Relaxed structures from a DFT study of In on Al's site at the Al core of the 30° Shockley partial in AlAs (F-43m)

They can include metastable forms and reference structures, such as a clean host or a free molecule. Learned potentials proposed many of the starting structures, and made any amorphous part.

The defect in the dipole's cell (Al287As288In, charge +3, net moment 1 μB), relaxed in r2SCAN:
576
Lattice="21.4726 -19.6914 0.9582 20.3661 19.6914 -0.876 0 0 16.0645" pbc="T T T"
As 12.513 9.407 -0.368
Al 14.849 10.215 -0.256
Al 28.764 10.243 -0.314
As 17.217 6.139 -0.199
As 24.182 6.134 -0.16
Al 19.538 6.951 -0.164
Al 26.483 6.965 -0.211
As 19.512 9.409 -0.187
As 26.461 9.413 -0.228
Al 21.831 10.224 -0.18
As 14.878 12.685 -0.24
As 21.833 12.682 -0.154
Al 17.213 13.498 -0.167
Al 24.147 13.5 -0.181
As 21.94 2.854 -0.073
Al 17.285 3.685 -0.127
Al 24.238 3.682 -0.089
As 17.277 15.964 -0.091
As 24.17 15.958 -0.111
Al 19.615 16.802 -0.062
Al 15.241 0.415 0.047
As 12.996 -0.461 0.13
As 19.763 -0.417 0.062
As 26.69 -0.432 0.088
Al 22.067 0.401 0.055
Al 28.946 0.457 0.072
As 17.592 -3.687 0.205
Al 19.901 -2.871 0.177
Al 13.017 -2.922 0.281
Al 26.888 -2.891 0.265
As 29.334 -6.974 0.401
As 31.682 -3.632 0.415
Al 10.744 -6.303 0.461
Al 31.663 -6.132 0.496
As 10.78 -3.894 0.468
As 8.402 -7.012 0.589
Al 6.103 -2.901 0.704
Al 34.043 -2.869 0.791
As 6.149 -0.43 0.842
Al 3.912 0.443 0.943
As 41.273 -0.424 1.037
As 34.224 -0.389 1.104
Al 38.985 0.42 1.088
As 4.238 2.884 1.196
Al 6.601 3.68 1.269
As 6.654 6.14 1.375
Al 34.578 3.789 1.45
As 34.594 6.222 1.498
Al 9.001 6.92 1.56
Al 11.346 10.239 1.619
As 11.442 2.815 1.667
As 32.259 3.054 1.673
As 13.707 6.133 1.716
Al 29.933 7.046 1.681
As 29.935 9.478 1.685
As 9.596 -0.615 1.753
Al 13.764 3.674 1.791
As 27.653 6.161 1.792
Al 16.038 6.947 1.795
Al 23.017 6.953 1.847
As 16.022 9.409 1.764
As 22.99 9.407 1.826
Al 18.35 10.223 1.818
Al 25.301 10.226 1.789
As 18.366 12.685 1.843
As 25.297 12.679 1.812
As 18.458 2.86 1.905
As 25.406 2.86 1.927
Al 20.77 3.678 1.924
Al 27.687 3.712 1.868
As 20.705 6.133 1.854
Al 20.69 13.506 1.863
As 20.741 15.967 1.939
Al 23.063 16.803 1.923
Al 21.09 -15.981 2.149
As 16.311 -0.414 2.111
As 23.239 -0.428 2.078
As 30.121 -0.43 2.08
Al 11.787 0.402 2.057
Al 18.613 0.409 2.071
Al 25.525 0.408 2.074
Al 32.259 0.682 2.106
As 18.766 -16.813 2.178
As 21.148 -13.524 2.236
As 21.077 -3.694 2.194
Al 16.441 -2.869 2.216
Al 23.388 -2.882 2.207
Al 16.545 -12.67 2.293
Al 23.475 -12.708 2.251
As 16.535 -10.223 2.325
As 23.492 -10.248 2.284
Al 18.852 -9.413 2.282
Al 25.82 -9.441 2.332
As 18.823 -6.96 2.27
As 25.81 -6.977 2.309
Al 14.184 -6.157 2.349
Al 21.139 -6.15 2.258
As 14.142 -3.702 2.309
As 28.096 -3.699 2.303
Al 28.136 -6.17 2.384
Al 9.564 -3.014 2.393
Al 30.419 -2.88 2.361
As 30.495 -10.291 2.478
Al 11.893 -9.432 2.462
As 11.881 -6.992 2.494
As 32.839 -6.966 2.528
Al 7.239 -6.203 2.61
Al 35.183 -6.182 2.712
As 7.253 -3.755 2.663
Al 7.499 0.413 2.731
As 35.241 -3.707 2.78
Al 37.6 -2.898 2.878
As 2.843 -0.425 2.959
Al 0.558 0.421 3.005
As 37.811 -0.435 3.065
Al 35.543 0.422 3.103
As 7.82 2.821 3.264
As 35.687 2.879 3.407
Al 33.438 7.021 3.528
Al 10.19 3.583 3.609
As 10.182 6.067 3.597
As 12.514 9.406 3.649
Al 31.1 3.859 3.692
As 31.106 6.276 3.67
Al 12.512 6.927 3.702
Al 28.771 10.262 3.708
As 14.944 2.855 3.84
As 17.211 6.131 3.819
Al 26.486 6.974 3.804
As 19.513 9.408 3.83
As 26.467 9.424 3.789
Al 14.848 10.219 3.76
Al 21.833 10.228 3.837
As 14.871 12.691 3.772
Al 24.162 13.512 3.835
As 21.945 2.858 3.944
As 28.867 2.883 3.865
Al 17.274 3.674 3.894
Al 24.242 3.687 3.926
As 24.186 6.14 3.857
Al 19.534 6.949 3.854
As 21.845 12.689 3.862
Al 17.207 13.499 3.85
As 17.263 15.965 3.927
As 24.216 15.975 3.904
Al 19.598 16.799 3.956
As 19.797 -0.42 4.078
As 26.692 -0.43 4.102
Al 15.085 0.408 4.085
Al 22.09 0.405 4.076
Al 28.959 0.426 4.074
As 22.227 -16.811 4.151
Al 17.634 -15.971 4.201
Al 24.561 -15.984 4.169
As 17.61 -3.694 4.221
As 24.574 -3.701 4.234
Al 19.914 -2.874 4.195
As 12.748 -0.428 4.193
As 17.678 -13.516 4.285
As 24.629 -13.525 4.262
Al 19.999 -12.695 4.252
Al 26.964 -12.717 4.331
As 20.005 -10.238 4.287
Al 15.381 -9.415 4.346
Al 22.328 -9.426 4.288
As 15.356 -6.968 4.341
As 22.307 -6.967 4.274
Al 24.63 -6.162 4.304
Al 17.666 -6.147 4.281
Al 12.958 -2.88 4.302
Al 26.889 -2.885 4.279
As 26.994 -10.251 4.353
As 13.072 -10.239 4.435
As 29.34 -6.964 4.414
As 31.698 -3.621 4.414
Al 29.329 -9.446 4.462
Al 10.688 -6.138 4.487
Al 31.668 -6.123 4.505
As 10.645 -3.652 4.499
As 8.393 -6.983 4.61
Al 6.175 -2.899 4.717
Al 34.07 -2.893 4.782
As 6.434 -0.434 4.811
Al 4.095 0.412 4.932
As 34.377 -0.437 5.101
As 41.219 -0.427 5.062
Al 38.94 0.424 5.107
Al 32.237 0.681 5.086
As 4.268 2.868 5.204
Al 6.618 3.671 5.268
Al 34.594 3.789 5.434
As 6.664 6.135 5.379
As 34.599 6.221 5.512
As 32.287 3.029 5.649
Al 9.005 6.922 5.569
Al 11.346 10.244 5.633
As 11.398 2.786 5.709
As 13.696 6.115 5.736
Al 29.939 7.033 5.694
As 29.937 9.468 5.7
Al 13.741 3.649 5.817
As 27.654 6.161 5.806
Al 16.029 6.939 5.811
As 16.018 9.404 5.778
As 22.988 9.407 5.843
Al 18.347 10.22 5.833
Al 25.298 10.223 5.805
As 25.291 12.674 5.834
As 18.461 2.861 5.919
As 25.409 2.86 5.942
Al 20.772 3.68 5.937
Al 27.689 3.713 5.858
As 20.705 6.134 5.869
Al 23.016 6.953 5.862
As 18.365 12.684 5.856
Al 20.69 13.506 5.876
As 20.744 15.969 5.947
Al 23.066 16.808 5.926
As 16.326 -0.421 6.064
As 23.252 -0.424 6.106
As 30.262 -0.381 6.069
Al 18.62 0.409 6.056
Al 25.543 0.409 6.094
As 18.758 -16.811 6.193
Al 21.083 -15.977 6.167
As 21.081 -3.691 6.217
Al 16.44 -2.875 6.215
Al 23.394 -2.88 6.225
As 21.145 -13.52 6.252
Al 16.548 -12.668 6.307
Al 23.471 -12.699 6.267
As 16.537 -10.221 6.346
As 23.494 -10.24 6.299
Al 18.854 -9.412 6.301
Al 25.823 -9.433 6.35
As 18.825 -6.958 6.292
As 25.819 -6.967 6.325
Al 14.187 -6.164 6.348
Al 21.142 -6.148 6.277
As 14.142 -3.711 6.286
As 28.12 -3.682 6.311
Al 11.659 0.388 6.276
Al 11.893 -9.44 6.441
As 11.883 -7 6.439
Al 28.147 -6.156 6.398
Al 30.444 -2.846 6.353
As 30.497 -10.288 6.491
As 32.838 -6.96 6.542
Al 7.232 -6.211 6.642
Al 9.537 -3.01 6.632
Al 35.182 -6.182 6.731
As 7.231 -3.768 6.719
As 35.236 -3.705 6.802
Al 37.593 -2.893 6.899
As 2.866 -0.416 6.907
Al 0.573 0.422 6.977
Al 7.368 0.437 6.954
As 37.779 -0.426 7.101
Al 35.519 0.47 7.132
As 9.541 -0.605 7.256
As 7.782 2.856 7.3
As 35.682 2.908 7.421
Al 33.437 7.034 7.536
Al 10.167 3.602 7.639
As 10.174 6.081 7.615
Al 31.098 3.8 7.668
As 31.122 6.231 7.675
Al 12.508 6.931 7.718
As 12.513 9.41 7.663
Al 28.763 10.244 7.722
As 17.216 6.141 7.834
Al 26.482 6.964 7.818
As 19.511 9.41 7.846
As 26.461 9.413 7.805
Al 14.849 10.218 7.775
As 14.876 12.688 7.786
As 14.967 2.857 7.853
As 28.855 2.899 7.875
Al 17.284 3.686 7.906
Al 24.239 3.684 7.938
As 24.181 6.136 7.872
Al 19.537 6.952 7.869
Al 21.83 10.225 7.854
As 21.833 12.683 7.88
Al 17.211 13.502 7.864
Al 24.146 13.501 7.853
As 17.272 15.969 7.94
As 24.169 15.958 7.923
Al 29.031 0.464 8.039
As 21.94 2.855 7.959
Al 19.612 16.803 7.97
As 19.763 -0.416 8.096
As 26.759 -0.423 8.106
Al 15.239 0.416 8.08
Al 22.067 0.402 8.088
As 22.232 -16.811 8.16
Al 17.639 -15.965 8.218
Al 24.568 -15.986 8.174
As 17.593 -3.687 8.237
As 24.59 -3.693 8.249
Al 19.902 -2.87 8.209
As 12.995 -0.461 8.162
As 17.68 -13.512 8.301
As 24.632 -13.527 8.268
Al 20.001 -12.693 8.269
Al 26.969 -12.727 8.341
As 20.01 -10.236 8.304
Al 22.332 -9.423 8.306
As 22.316 -6.964 8.29
Al 24.638 -6.156 8.319
Al 17.655 -6.143 8.297
Al 13.016 -2.922 8.314
Al 26.91 -2.882 8.288
As 26.996 -10.257 8.366
As 13.052 -10.215 8.45
Al 15.371 -9.409 8.361
As 15.341 -6.959 8.359
As 29.338 -6.966 8.429
As 31.686 -3.621 8.426
Al 29.329 -9.45 8.476
Al 10.743 -6.303 8.494
Al 31.666 -6.125 8.521
As 10.779 -3.894 8.501
As 8.401 -7.011 8.625
Al 6.102 -2.9 8.739
Al 34.05 -2.905 8.802
As 6.148 -0.429 8.877
Al 3.911 0.443 8.977
As 34.31 -0.425 9.097
As 41.266 -0.422 9.069
Al 38.977 0.424 9.111
As 4.238 2.884 9.229
Al 6.6 3.681 9.302
As 6.654 6.141 9.406
Al 34.604 3.799 9.456
As 34.596 6.228 9.523
Al 32.253 0.675 9.575
Al 9.001 6.921 9.592
As 11.441 2.816 9.7
As 32.279 3.05 9.683
As 13.707 6.134 9.748
Al 29.944 7.025 9.695
As 29.94 9.461 9.711
Al 11.345 10.242 9.65
As 9.596 -0.615 9.787
Al 13.764 3.675 9.824
As 27.657 6.161 9.82
Al 16.037 6.95 9.828
As 16.02 9.412 9.797
Al 25.3 10.226 9.821
As 25.297 12.678 9.845
As 18.457 2.861 9.937
Al 27.684 3.714 9.882
As 20.704 6.134 9.886
Al 23.016 6.953 9.879
As 22.99 9.408 9.859
Al 18.348 10.225 9.851
As 18.363 12.688 9.875
Al 20.688 13.507 9.896
As 25.408 2.859 9.953
Al 20.77 3.679 9.954
As 20.738 15.969 9.972
Al 23.061 16.803 9.956
As 16.309 -0.415 10.143
As 23.258 -0.425 10.101
As 30.2 -0.411 10.128
Al 11.787 0.402 10.089
Al 18.611 0.41 10.102
Al 25.55 0.407 10.083
As 18.764 -16.81 10.209
Al 21.089 -15.979 10.181
As 21.082 -3.691 10.224
Al 16.44 -2.87 10.248
Al 23.395 -2.88 10.235
As 21.149 -13.522 10.268
Al 16.55 -12.667 10.322
Al 23.476 -12.706 10.282
As 23.495 -10.245 10.315
Al 18.854 -9.412 10.313
As 18.826 -6.958 10.301
As 25.818 -6.97 10.341
Al 21.142 -6.148 10.289
As 14.142 -3.704 10.341
As 28.117 -3.688 10.333
As 16.536 -10.222 10.356
Al 25.824 -9.437 10.364
Al 14.183 -6.159 10.38
Al 28.146 -6.163 10.416
Al 9.564 -3.014 10.426
Al 30.449 -2.885 10.39
As 30.495 -10.29 10.509
Al 11.895 -9.438 10.491
As 11.881 -6.996 10.525
As 32.836 -6.962 10.559
Al 7.238 -6.203 10.644
Al 35.183 -6.19 10.743
As 7.253 -3.755 10.696
As 35.238 -3.715 10.809
Al 7.499 0.413 10.764
Al 37.594 -2.896 10.909
As 2.837 -0.424 10.992
Al 0.551 0.422 11.038
As 37.792 -0.427 11.092
Al 35.539 0.474 11.125
As 7.82 2.821 11.296
As 35.679 2.913 11.443
Al 10.19 3.584 11.642
As 10.182 6.068 11.629
Al 33.444 7.017 11.558
Al 31.071 3.833 11.705
As 31.114 6.253 11.69
Al 12.511 6.928 11.734
As 12.512 9.407 11.681
Al 28.774 10.254 11.734
Al 26.488 6.973 11.833
As 26.469 9.422 11.819
Al 14.846 10.221 11.794
As 14.868 12.693 11.809
As 14.945 2.855 11.871
As 28.844 2.89 11.899
Al 17.274 3.674 11.925
As 17.211 6.132 11.851
As 24.187 6.139 11.887
Al 19.533 6.949 11.886
As 19.513 9.409 11.861
Al 21.832 10.228 11.869
As 21.844 12.689 11.894
Al 17.204 13.502 11.882
Al 24.162 13.512 11.867
As 24.216 15.975 11.936
As 21.946 2.857 11.973
Al 24.242 3.686 11.954
As 17.257 15.969 11.96
Al 19.595 16.8 11.989
As 19.801 -0.42 12.104
As 26.698 -0.437 12.119
Al 15.085 0.408 12.117
Al 22.095 0.405 12.097
Al 28.951 0.451 12.086
As 22.223 -16.811 12.184
Al 17.64 -15.964 12.235
Al 24.559 -15.985 12.202
Al 19.915 -2.874 12.224
As 12.749 -0.429 12.225
As 17.679 -13.51 12.317
As 24.628 -13.526 12.294
Al 20.001 -12.693 12.284
As 20.006 -10.236 12.319
Al 22.328 -9.426 12.32
As 22.308 -6.967 12.305
Al 24.63 -6.164 12.334
Al 17.666 -6.147 12.312
As 17.61 -3.694 12.251
As 24.576 -3.702 12.264
Al 12.958 -2.881 12.334
Al 26.894 -2.895 12.307
Al 26.963 -12.719 12.363
As 26.993 -10.252 12.385
Al 15.381 -9.416 12.377
As 15.356 -6.969 12.372
As 29.338 -6.967 12.448
As 13.071 -10.243 12.466
Al 29.328 -9.45 12.493
Al 10.688 -6.141 12.518
Al 31.668 -6.13 12.542
As 10.645 -3.655 12.531
As 31.695 -3.623 12.462
As 8.395 -6.99 12.639
Al 6.174 -2.899 12.749
Al 34.076 -2.93 12.826
As 6.433 -0.434 12.843
Al 4.093 0.412 12.963
As 34.46 -0.482 13.119
As 41.206 -0.425 13.095
Al 38.924 0.425 13.144
As 4.267 2.867 13.236
Al 6.617 3.67 13.3
As 6.663 6.134 13.411
Al 34.619 3.821 13.493
As 34.608 6.247 13.553
Al 9.005 6.92 13.601
In 32.253 0.643 13.706
As 11.398 2.786 13.741
As 32.276 3.188 13.717
Al 29.943 7.024 13.724
As 29.939 9.461 13.727
Al 11.345 10.241 13.667
Al 13.741 3.649 13.849
As 13.695 6.115 13.768
As 27.654 6.162 13.838
Al 16.029 6.939 13.843
As 16.018 9.403 13.811
Al 25.299 10.222 13.836
As 18.463 2.86 13.949
Al 27.677 3.717 13.908
As 20.706 6.133 13.9
Al 23.017 6.951 13.893
As 22.989 9.405 13.874
Al 18.346 10.22 13.865
As 18.365 12.684 13.887
As 25.292 12.673 13.865
Al 20.69 13.506 13.907
As 25.402 2.858 13.972
Al 20.773 3.679 13.968
As 20.744 15.968 13.977
Al 23.066 16.808 13.957
As 16.328 -0.421 14.095
As 23.245 -0.427 14.129
Al 18.623 0.408 14.085
Al 25.534 0.407 14.118
As 18.751 -16.811 14.229
Al 21.079 -15.98 14.2
As 21.079 -3.692 14.247
Al 16.44 -2.875 14.246
As 30.027 -0.491 14.15
As 21.141 -13.523 14.285
Al 16.558 -12.656 14.344
Al 23.467 -12.704 14.3
As 23.488 -10.246 14.332
Al 18.857 -9.408 14.333
As 18.825 -6.956 14.324
Al 21.141 -6.148 14.309
As 14.142 -3.711 14.318
Al 23.391 -2.882 14.255
Al 11.66 0.388 14.307
As 16.54 -10.212 14.38
Al 25.817 -9.445 14.383
As 25.804 -6.982 14.358
Al 14.187 -6.164 14.38
Al 28.131 -6.184 14.434
As 28.086 -3.718 14.352
Al 30.415 -2.926 14.419
As 30.495 -10.291 14.523
Al 11.894 -9.442 14.474
As 11.883 -7.002 14.471
As 32.836 -6.964 14.58
Al 7.234 -6.214 14.67
As 7.231 -3.77 14.75
Al 9.537 -3.01 14.663
Al 35.18 -6.185 14.775
As 35.23 -3.709 14.859
Al 37.589 -2.898 14.939
As 2.864 -0.416 14.937
Al 0.57 0.422 15.008
Al 7.369 0.437 14.986
As 37.776 -0.431 15.151
Al 35.515 0.457 15.222
As 9.542 -0.606 15.286
As 7.782 2.855 15.332
As 35.674 2.903 15.473
As 10.174 6.08 15.647
Al 33.434 7.04 15.584
Al 10.168 3.601 15.671
As 31.109 6.262 15.729
Al 31.073 3.837 15.768
Al 12.508 6.929 15.75
As 14.968 2.856 15.885
As 28.842 2.895 15.914
As 22.231 -16.813 16.191
Al 24.568 -15.987 16.206
Al 17.633 -15.969 16.258
As 17.678 -13.514 16.337
As 24.63 -13.529 16.301
Al 19.999 -12.696 16.304
As 20.007 -10.24 16.336
Al 22.328 -9.428 16.339
As 22.308 -6.969 16.323
Al 17.655 -6.142 16.33
As 24.573 -3.703 16.283
Al 26.968 -12.73 16.373
As 26.994 -10.261 16.399
Al 15.372 -9.407 16.396
As 15.341 -6.956 16.392
Al 24.629 -6.164 16.353
As 13.052 -10.209 16.486
Al 29.327 -9.455 16.511
